Computed values

According to r²SCAN, MnPd5Au2 (Pbam) has a states at the Fermi level per eV per atom of its element (Mn 3d) of 0.11, a states at the Fermi level per eV per atom of its element (Pd 4d) of 0.64 and a states at the Fermi level per eV per atom of its element (Au 5d) of 0.11. At the r²SCAN level, PdPtCu (I4mm) shows a states at the Fermi level per eV per atom of its element (Pd 4d) of 1.28, a states at the Fermi level per eV per atom of its element (Pt 5d) of 1.34 and a states at the Fermi level per eV per atom of its element (Cu 3d) of 0.58. According to r²SCAN+U, Sr₃Ca₅Mn₄Fe₄O₂₄ (#8) has a states at the Fermi level per eV per atom of its element (Sr 4d) of 0.005, a states at the Fermi level per eV per atom of its element (Ca 3d) of 0.005, a states at the Fermi level per eV per atom of its element (Mn 3d) of 0.060, a states at the Fermi level per eV per atom of its element (Fe 3d) of 0.16 and a states at the Fermi level per eV per atom of its element (O 2p) of 0.13. At the r²SCAN level, Sc₃Pt₃Al₂ (#193) shows a states at the Fermi level per eV per atom of its element (Sc 3d) of 0.81, a states at the Fermi level per eV per atom of its element (Pt 5d) of 0.18 and a states at the Fermi level per eV per atom of its element (Al 3p) of 0.50.